Computed values

AgCuCdSnSe2S2 (space group P1) by HSE -> hole effective mass (harmonic mean over directions) 0.307 m0, mixing energy relative to AgCuCdSnSe4 and AgCuCdSnS4 in the I-4 structure 2.585 meV/atom
Fr2Se3 (space group Cmc21) by GGA-PBEsol -> hole effective mass (harmonic mean over directions) 1.811 m0, Hill shear modulus 6.34 GPa, VRH-averaged elastic modulus E 16.04 GPa, Poisson's ratio (Voigt–Reuss–Hill average) 0.265, polycrystalline longitudinal sound velocity 1.812 km s⁻¹, transverse acoustic velocity vT in polycrystalline form 1.025 km s⁻¹
CaAg3Ga2 (space group Cmmm) by HSE (remark: without LO-TO splitting) -> highest optical phonon frequency at Γ 215 cm^-1
NaLiCa2AsP (space group Pm), 2 + 2 superlattice by r²SCAN -> average volume per atom 25.1 Å³/atom
YRu2Ge2 (space group I4/mmm) by r²SCAN -> D(E) averaged from about 0.2 eV below to about 0.2 eV above EF 0.476 states/eV per atom, polarization-averaged intraband plasma energy 4.329 eV, Drude plasma frequency for light polarized in the basal plane 3.774 eV, ωp ∥ c 5.266 eV, orientationally averaged ρλ figure of merit 15.31 10⁻¹⁶ Ω m², product of resistivity and electron mean free path in the ab plane 19.34 10⁻¹⁶ Ω m²
SiTeH2 (space group Cm) by rVV10 (remark: doubtful) -> cell parameter along the c axis 7.479 angstrom
La4Mg3Ga (space group R-3m), uniaxially strained by +3% along [1-100] by r²SCAN -> avg. transverse strain εT -0.745 %
Ag2HgGeSe2Te2 (space group Fmm2) by HSE -> theoretical band gap 0.26 eV
HfMo2O (space group Cmmm) by LAK -> theoretical band gap 0.00 eV
Tl3H2Br (space group Immm), at 1.5 GPa by MN15-L -> D(E) averaged from about 0.2 eV below to about 0.2 eV above EF 0.230 states/eV per atom
Mg3HgS4 (space group P-43m), uniaxially strained by -2.25% along [001] by r²SCAN -> energy relative to the unstrained structure 1.087 meV/atom, longitudinal stress in uniaxial tension (+) or compression (−) -0.626 GPa
Ti2Nb2VN5 (space group P3m1) by MS-PBEl -> enthalpy of formation -1.16 eV per atom